{"formula": "GdSn(010) slab", "sg": "Cmcm, no. 63", "xc": "r2SCAN meta-GGA", "workfunction [eV]": 2.75}
{"formula": "GeO (germanium monoxide)", "sg": "P212121, no. 19", "case": "(110) face", "xc": "r2SCAN meta-GGA", "γ_surf [J m-2]": 0.30}
{"formula": "Ta3W(010) slab", "sg": "Immm, no. 71", "xc": "r2SCAN meta-GGA", "γ_surf [J m-2]": 2.82}
{"formula": "Pd2Te(130) slab", "sg": "Cmc21, no. 36", "xc": "r2SCAN meta-GGA", "γ_surf [J m-2]": 0.54}
{"formula": "Hg2In5Te2(311) slab", "sg": "Cmce, no. 64", "xc": "r²SCAN+rVV10", "remark": "perhaps lowered by a distortion", "γ_surf [J m-2]": 0.41}
{"formula": "Ba2Mo3O10", "sg": "C2/m, no. 12", "xc": "r²SCAN+rVV10", "enthalpy of formation [eV/atom]": -2.60}
{"formula": "TlLaTe4", "sg": "P4/nbm, no. 125", "xc": "strained cells' levels (r²SCAN, without spin-orbit coupling)", "DP constant for holes [eV]": 2.6}
{"formula": "YFe5B2", "sg": "Immm", "xc": "r2SCAN meta-GGA", "Ep,mid/Ep,max of the three principal plasma energies": 0.98, "total solar absorptance of a smooth, flat surface [%]": 41, "visible light transmittance of a film 10 nm thick [%]": 21, "−Re(ε)/Im(ε) at a wavelength of 633 nm": 0.03, "633 nm reflectivity [%]": 57, "difference in reflectivity between polarization directions at a wavelength of 633 nm [points]": 7}
{"formula": "Sc2Zn", "sg": "Pnma, no. 62", "xc": "r2SCAN meta-GGA", "density [g/cc]": 4.21, "formation energy with respect to competing phases [meV/atom]": -24, "cohesion energy [eV/atom]": 3.47, "density of states at the Fermi energy [per eV per atom]": 0.37}
{"formula": "Tm4BS3", "sg": "R-3m", "xc": "DFT (PBEsol)", "cell volume per atom [Å3/atom]": 18.9}
{"formula": "CaTh2Bi3", "sg": "Immm, no. 71", "xc": "r²SCAN+rVV10", "magnetic moment per atom [Bohr magnetons per atom]": 0.00}
{"formula": "Sr2Mn2CuAs2O2(107) slab", "sg": "I-4m2, no. 119", "xc": "r2SCAN meta-GGA", "γ_surf [J m-2]": 0.97}
{"formula": "ErMn6Ge6", "sg": "P6/mmm, no. 191", "xc": "r2SCAN meta-GGA", "remark": "4f moments left out", "maximum local moment m_max [Bohr magnetons]": 2.44, "Js [T]": 0.00, "absolute value of the spin polarization at EF [%]": 0.00, "energy advantage of parallel spin alignment over the best alternative arrangement [meV per magnetic atom]": -20}
{"formula": "TaNi2", "sg": "I4/mmm, no. 139", "xc": "r²SCAN, for the best-conducting or the mean polarisation", "remark": "above a zero of ε1 at 0.96 eV that is too damped to count", "lowest plasmon energy (best-conducting or mean polarization) [eV]": 16.97}
{"formula": "Mg2GaSn", "sg": "Amm2, no. 38", "xc": "r²SCAN+rVV10", "magnetic moment per atom [Bohr magnetons per atom]": 0.00}
{"formula": "In2SnSe", "sg": "I-42d", "xc": "HSE06 with spin-orbit coupling", "Eg (HSE06+SOC) [eV]": 0.17, "E_inv (HSE06, negative for inverted bands) [eV]": 0.17}
{"formula": "YInTe2", "sg": "R-3m, no. 166", "xc": "HSE06 hybrid DFT", "largest principal value of the lattice thermal conductivity tensor at 300 K (HSE06, phonon BTE) [W/(m·K)]": 1.14, "HSE06 isotope effect P = κ_pure/κ_nat − 1 on the lattice thermal conductivity at 300 K [%]": 0.21}
{"formula": "ZrOTe", "sg": "P4/nmm, no. 129", "xc": "HSE06+D3", "enthalpy of formation [eV/atom]": -2.34}
{"formula": "SrPrCo4P4", "sg": "P4/mmm, no. 123", "xc": "r2SCAN meta-GGA", "cell volume per atom [Å3/atom]": 16.0}
{"formula": "Sr3Al3Ge2SbO14", "sg": "P321, no. 150", "xc": "r2SCAN meta-GGA", "shear modulus of elasticity [GPa]": 52, "E [GPa]": 133.7}
{"formula": "Ti5VC6", "sg": "C2/m, no. 12", "xc": "r2SCAN meta-GGA", "shear modulus of elasticity [GPa]": 203, "E [GPa]": 488}
{"formula": "Ge3Te4", "sg": "R-3m, no. 166", "xc": "vdW-DF3-opt2", "enthalpy of formation [eV/atom]": -0.06}
{"formula": "SrCu2O2", "sg": "I41/amd, no. 141", "xc": "HSE06 hybrid DFT", "ω_max(Γ) in HSE06 without LO-TO splitting [1/cm]": 604, "absolute Raman efficiency of the dominant line above 50 cm⁻¹ at the HSE06 level [10⁻⁹ per cm and steradian]": 40.8, "total Raman dS/dΩ (HSE06, non-LO modes with ω > 50 cm⁻¹) [10⁻⁹ per cm and steradian]": 62.0, "HSE06 area fraction of the strongest peak in the Raman spectrum [%]": 66, "frequency of the highest-intensity Raman-active mode at the HSE06 level [1/cm]": 524}
{"formula": "ordered Ge0.4375Si0.5625", "sg": "P1, no. 1", "xc": "HSE06 hybrid DFT", "magnetic moment per atom [Bohr magnetons per atom]": 0.00}